r2SCAN+rVV10 gives the (100) surface plane of BaAg2SiSe4 in I-42m (top layer 2 Se, then BaAg2Si, from the bulk band edges) a CBM depth below vacuum of 4.12 eV.

r2SCAN+rVV10 gives the (110) surface plane of ZnGaAlTe4 in I-4 (top layer half a layer of GaTe2, then Te, from the bulk band edges) a CBM depth below vacuum of 4.36 eV.

r2SCAN gives the (110) surface plane of thulium phosphate in I4_1/amd (top layer 2 O, then TmP, from the bulk band edges) (remark: 4f levels left out) a CBM depth below vacuum of 1.35 eV.

r2SCAN predicts that the (010) surface plane of marcasite ruthenium diphosphide (top layer P, then Ru, from the bulk band edges) has a CBM depth below vacuum of 5.25 eV.

HSE06 gives the (100) surface plane of AuSb2F12 in P-1 (top layer F, then 2 F, from the bulk band edges) a CBM depth below vacuum of 7.26 eV.

r2SCAN predicts that the (110) surface of Zn2SnGeP4 in I-4 (ending in ZnSnP2 over P, from the bulk band edges) has a CBM depth below vacuum of 3.92 eV.

r2SCAN gives the (010) surface of AgAuS4 in P2/c (ending in Ag over 2 S, from the bulk band edges) a CBM depth below vacuum of 4.48 eV.

r2SCAN+rVV10 gives the (110) surface plane of MgSnAsP in Cc (top layer half a layer of As, then Mg, from the bulk band edges) a CBM depth below vacuum of 3.59 eV.

HSE06 gives the (010) surface plane of Al2Si2O5(OH)4 in Cc (top layer SiO (out of AlSiO2H), then O, O, H, AlOH (out of AlSiO2H) and SiO2, from the bulk band edges) a CBM depth below vacuum of 2.06 eV.

HSE06 predicts that the (131) surface of Ta3O7F in Cmmm (ending in half a plane of OF over 2 O, from the bulk band edges) has a CBM depth below vacuum of 5.84 eV.

HSE06 gives the (100) surface plane of orthorhombic barium digermanide (top layer Ba, then Ge, from the bulk band edges) a CBM depth below vacuum of 1.92 eV.

r2SCAN+rVV10 gives the (101) surface of Rb2WS4 in Pnma (ending in 2 S over Rb, from the bulk band edges) a CBM depth below vacuum of 3.47 eV.

HSE06 predicts that the (010) surface of orthorhombic SrPbO3 in Pnma (ending in half a plane of O over Pb, from the bulk band edges) has a CBM depth below vacuum of 4.72 eV.

r2SCAN+rVV10 predicts that the (100) surface plane of thallium fluoride in Pbcm (top layer Tl, then F, from the bulk band edges) has a CBM depth below vacuum of 2.72 eV.

HSE06 gives the (210) surface plane of ordered Mg0.2Cd0.8S in I-4 (top layer MgCd4S5, then MgCd4S5, from the bulk band edges) a CBM depth below vacuum of 4.14 eV.

r2SCAN+rVV10 gives the (010) surface plane of SrIn2Se4 in Fddd (top layer half a layer of Sr, then Se, In2Se2, Se, Sr and Se, from the bulk band edges) a CBM depth below vacuum of 2.64 eV.

HSE06 gives the (10-1) surface plane of Mg5CrS6 in C2/m (top layer S, then Mg5CrS4, from the bulk band edges) a CBM depth below vacuum of 2.26 eV.

HSE06 predicts that the (010) surface of Ag2TeS3 in Cmc21 (ending in S over Te and Ag2S2, from the bulk band edges) has a CBM depth below vacuum of 3.60 eV.

r2SCAN gives the (001) surface plane of tungsten trioxide in P2_1/c (top layer O, then WO2, from the bulk band edges) a CBM depth below vacuum of 6.08 eV.

r2SCAN predicts that the (100) surface plane of NaNbO2F2 in P2_1/c (top layer F, then Na, from the bulk band edges) has a CBM depth below vacuum of 3.51 eV.

r2SCAN+rVV10 predicts that the (100) surface plane of Al(OH)2Br·2H2O in C2/c (top layer half a layer of H, then half a layer of H and O, from the bulk band edges) has a CBM depth below vacuum of 1.12 eV.

r2SCAN predicts that the (010) surface plane of CaLaFe2O6 in Pmn2_1 (top layer 2 O, then Ca, from the bulk band edges) has a CBM depth below vacuum of 5.16 eV.

r2SCAN gives the (001) surface plane of IrSbS in Pca2_1 (top layer S, then Ir, from the bulk band edges) a CBM depth below vacuum of 4.24 eV.

r2SCAN gives the (110) surface plane of orthorhombic barium metaniobate in C222_1 (top layer 2 O, then Ba, from the bulk band edges) a CBM depth below vacuum of 3.03 eV.

HSE06 predicts that the (10-14) surface of ilmenite-type LiNbO3 in R-3 (ending in O over 2 O, from the bulk band edges) has a CBM depth below vacuum of 3.15 eV. Experiment gives LiNbO3 (R3c) an electron affinity of 1.5 eV.

r2SCAN predicts that the (0001) surface of Pr2O2Se in P-3m1 (ending in O over Pr, from the bulk band edges) (remark: 4f levels left out) has a CBM depth below vacuum of 2.15 eV.

HSE06 gives the (0001) surface plane of ordered MoSe1.5S0.5 in P-6m2 (top layer Se, then Mo, Se, Se, Mo, Se and S, from the bulk band edges) a CBM depth below vacuum of 4.72 eV.

HSE06 gives the (100) surface plane of ordered MgSnAs0.5P1.5 in C2 (top layer half a layer of AsP, then MgSn, from the bulk band edges) a CBM depth below vacuum of 3.87 eV.

HSE06 gives the (11-20) surface plane of hexagonal delafossite silver ferrite (top layer AgFeO2, then AgFeO2, from the bulk band edges) a CBM depth below vacuum of 3.31 eV.

r2SCAN gives the (11-1) surface plane of KAsOF4 in P2_1/c (top layer F (out of 3 F), then 2 F (out of 3 F) and O, from the bulk band edges) a CBM depth below vacuum of 3.67 eV.

HSE06 gives the (110) surface of columbite-type NiV2O6 in Pbcn (ending in VO over O, from the bulk band edges) a CBM depth below vacuum of 6.03 eV.

r2SCAN predicts that the (100) surface plane of defect chalcopyrite manganese thiogallate (top layer half a layer of S, then half a layer of S and MnGa2, from the bulk band edges) has a CBM depth below vacuum of 4.51 eV.